PBE+D3(BJ) run on ordered Hf₀.₇₅Zr₀.₂₅S₂ (space group C2/m), +2% uniaxial strain along [001] finished: hole mass (harmonic mean over directions) = 0.658 m_e, energy relative to the unstrained cell = 3.485 meV/atom, uniaxial stress, positive in tension = 2.650 GPa
MACE-MPA-0 (machine-learned potential) run on strontium tin ruthenium oxide (Sr₂SnRuO₆) (space group C2/m) finished: bulk modulus = 141 GPa
PBEsol run on Cs₂SiF₆ (cesium hexafluorosilicate) (space group Fm-3m), -2% uniaxial strain along [111] finished: energy relative to the unstrained cell = 0.478 meV/atom, uniaxial stress, positive in tension = -0.375 GPa
LDA run on ordered W₀.₅Mo₀.₅ (space group Cmmm), +1.5% biaxial strain in the (010) plane finished: longest distance from Mo to its first shell of neighbours = 2.753 Å, strain normal to the (010) plane = -1.259 %